1. O vacancy with added 2 F near the interface of La-doped HfO2/SiO2 on Si(001), d = 0.2 Å into a-HfO2 from the first SiO2/HfO2 interface (interface 2): HSE06 (remark: one site in one model; includes a wider rearrangement of the stack; a lower structure may be missing; not checked against measurements) binding energy vs. 2 free F atoms (bound if > 0), Fermi energy at the valence-band maximum of Si 8.54 eV, binding energy vs. 2 free F atoms (bound if > 0), Fermi energy at the centre of the Si gap 9.67 eV, energy to remove 2 F atoms to the free-atom limit, Fermi level at the bottom of the Si conduction band 10.79 eV
2. monoclinic ZrO2 in P21/c, C on O's site next to Ga on Zr's site, charge +2, spin 1/2, on the O site with 3 Zr at a mean 2.09 Å, about C1 symmetry, nucleus: C with 2 O at 1.34 Å, 1 Ga at 1.90 Å and 1 Zr at 2.68 Å, part of the defect and with the most spin: r²SCAN on HSE06 geometries (remark: in a test radical the isotropic part was over 25% off the all-electron value) ¹³C isotropic hyperfine parameter a_iso 93.1 MHz, dipolar part of the ¹³C hyperfine interaction, (A∥ − A_iso)/2 47.5 MHz
3. OH-covered monoclinic HfO2(-111) (2.3 terminal OH nm⁻², 2.3 bridging OH nm⁻²), band of the wag of CH2 bonded to C and Si (mixed with the rock of CH3 bonded to C; one mode per cell) at the reacting site after the step O-H* + Si(nPr)Cl3 → O-Si(nPr)Cl2* + HCl, 1.3 nm² per periodic cell: PBEsol (remark: such values missed their lab check in r2SCAN+rVV10; the product may have lower forms) vibrational frequency in the harmonic approximation 1157 cm⁻¹
4. GeSe2 (amorphous), reaction Se-Se + H2 → Se-H + H-Se of one molecule with one Se-Se bond, at one 2.31 Å bond picked for a low transition state and for a low product, with the attacked Se bonded to 1 Se and 1 Ge, and the leaving Se to 1 Se and 1 Ge at an angle of 100° to the bond, in the product: r²SCAN+rVV10 (remark: a learned potential made the glass) internuclear distance r(Se–Se), attacked atom to leaving atom 3.80 Å, internuclear distance r between the target selenium and the molecule's hydrogen atom that attacks it 1.50 Å, r(attacking H···transferred H) 3.25 Å, distance between the leaving Se and the transferred H 1.47 Å
5. Mn at the Rh(111)/Ti(0001) coincidence interface, 1 solute per 1.00 nm², 16:13 surface unit cell match, twist angle 13.9°, Ti strain 1.6% and 1.6%: PBEsol (remark: the same calculation in r2SCAN missed its lab check; an idealized interface, with no sites tried inside the Ti; the conductor would break within itself first) Rice-Wang ΔW_sep per solute, solute retained on the cleaved Rh surface (< 0 embrittling) -0.05 eV
6. a-InGaO (In:Ga = 2:1), random O atom, defect-free: LAK with a full core hole on r²SCAN geometries (remark: such values missed their lab check; a learned potential made the glass) center of gravity of the O K-edge absorption from 528 to 548 eV (mean of the 12 sites coordinated to 4 In, 1 eV broadening, energy scale calibrated to the measured ZnO peak) 538.28 eV, center of gravity of the O K-edge absorption between 528 and 548 eV, averaged over the 6 sites with 1 In and 2 Ga nearest neighbors (1 eV broadening, calibrated against the experimental ZnO peak) 538.66 eV
7. the aqueous cleavage of the Ge-Si bond of Ge(OH)-Si at a corner of a ten-atom cage cut from silicon and capped with H, as on a (111) face, with Si elsewhere (a cluster model of SiGe) by water, 3 further explicit waters, in pure water, direct path with no adduct: PBE0-D3(BJ)/SMD//B3LYP-D4 (remark: this method missed its lab check; the change with temperature is unreliable; ωB97M-V's barriers for Ge and SiGe are far above those from measured etch rates) log10(k_Eyring/s⁻¹) per bond at 80 °C in pure water -10.2, log10(k_Eyring/s⁻¹) per bond at 160 °C in pure water -7.5
8. TiSi2(C54)(001), rearranged from the bare surface, at 0.6 adsorbed O per nm², reaction H2O(g) → O(surface) + H2(g), 1.57 nm² slab cell: RPBE//r²SCAN+rVV10 (remark: not checked against measurements; a rebuilt layer, which a real surface needn't reach) coverage-averaged reaction energy, 0 → this coverage -1.45 eV
9. aqueous Ge-O scission with F⁻ as the etching species (Ge(OH)3-OGe(OH)3 cluster for GeO2), no added explicit waters, c(etchant) = 1 mol dm⁻³, via an associative pathway: ωB97M-V/C-PCM//B3LYP-D4 (remark: this method missed its lab check; with so few waters the separated reactants lie too high, so the etchant seems too reactive) free energy of the pre-reaction complex with respect to the isolated reactants at 25 °C -63.6 kJ/mol, relative Gibbs energy of TS1 (Ge-F formation, 25 °C, separated reactants taken as zero) -61.3 kJ/mol, ΔG(INT) vs. separated reactants (adduct, 25 °C) -86.0 kJ/mol, relative Gibbs energy of the post-reaction complex (25 °C, separated reactants as zero) -24.1 kJ/mol
10. bare β-Si3N4(10-10), Br atom (bonded to Si of the surface) of reacted HBr (split into Br (on Si) and H (on N)), coverage 0.76 per nm²: r²SCAN ΔSCF on r²SCAN+rVV10 geometries (remark: its lab check passed, but had no case like this; other products may be lower) EB(Br 3d5/2) (adsorbate-free surface E_vac = 0, calibrated to one experimental line) 75.53 eV
11. layer of atomic O on stepped Ir(211), O at a coverage of 15.1 × 10¹⁸ atoms m⁻²: rev-vdW-DF2 (remark: this method missed its lab check on pure metals) E_ads per O atom vs. gas-phase H2O − H2, negative when exothermic 0.98 eV
12. interstitial N atom near the interface of a Si4O5N2 layer on Si(001), interface 2, 1.5 Å deep in Si, 3 bonded Si neighbours when charged +1, 2 when charged -1: TASK (remark: one site in one model; includes a wider rearrangement of the stack; its rebonding leaves an atom further out short of a bond; the defect moves or rebonds away from this site; the same calculation in HSE06 missed its lab check) effective correlation energy U_eff at charge state 0 0.08 eV